Computed values

1. rhombohedral Pb5Se4Te in R3m: r²SCAN formation energy -0.46 eV per atom
2. SrThBr6 in C2/m: PET-MAD-S 1.6+D3(BJ) (machine-learned potential) formation energy -2.32 eV per atom
3. monoclinic VTa2GeSi5 in C2: OFR2 (remark: doubtful: it includes the strain energy of another functional's geometry) formation energy -0.37 eV per atom
4. orthorhombic LuAlO3 (lutetium aluminum oxide) in Pmc2_1: GGA-PBEsol formation energy -3.30 eV per atom
5. orthorhombic Al2Na2PoTe3 in Fmm2: vdW-DF-C09 formation energy -0.65 eV per atom
6. SnGe2Si2 in Imm2: PET-OMAD-S (machine-learned potential) formation energy 0.07 eV per atom
7. triclinic Hf3Se2S3Te in P1: DFT-LDA (remark: doubtful: it includes the strain energy of another functional's geometry) formation energy -1.41 eV per atom
8. trigonal TiTaNb2C2 (titanium tantalum niobium carbide) in P3m1: PET-OMAD-S (machine-learned potential) formation energy -0.62 eV per atom
9. trigonal Al2Ga4NSb5 in P3m1: SevenNet-0 (machine-learned potential) formation energy -0.01 eV per atom
10. Al2Sn2Se3S in Fmm2: MACE-MPA-0 (machine-learned potential) formation energy -0.67 eV per atom
11. tetragonal Rh-Zn-Ga compound RhZn2Ga in P4/mmm: r²SCAN formation energy -0.34 eV per atom
12. cubic CdSr2TeO6 in Fm-3m: r2SCAN+rVV10 (remark: doubtful: it includes the strain energy of another functional's geometry) formation energy -2.23 eV per atom
13. HgGeSe in P3m1: PBEsol+D3(BJ) (remark: doubtful: it includes the strain energy of another functional's geometry) formation energy -0.09 eV per atom
14. Ga4Al2Sb3P3 in P3m1: HSE formation energy -0.30 eV per atom
15. tetragonal La5TiAl2C2 (lanthanum titanium aluminum carbide) in I4/mmm: HSE formation energy -0.26 eV per atom
16. D022 Al3Nb in I4/mmm: AM05 (remark: doubtful: it includes the strain energy of another functional's geometry) formation energy -0.43 eV per atom